U2Co2Al (P4/mbm, no. 127), (100) facet, outermost layer a half layer of Al, subsurface Co / DFT (r2SCAN) / magnetization integrated within the sphere around each topmost U atom: 1.87 Bohr magnetons
C36 Laves phase HfZn2, (10-10) facet, outermost layer a half layer of Zn, subsurface Hf2Zn3 / DFT (r2SCAN) / magnetization integrated within the sphere around each topmost Hf atom: 0.55 Bohr magnetons
PuPt (Cmcm, no. 63), (110) facet, outermost layer Pu, subsurface Pt / DFT (r2SCAN) / magnetization integrated within the sphere around each topmost Pu atom: 5.05 Bohr magnetons
rutile MnF2, (101) facet, outermost layer F, subsurface Mn / r²SCAN+U / magnetization integrated within the sphere around each topmost Mn atom: 4.12 Bohr magnetons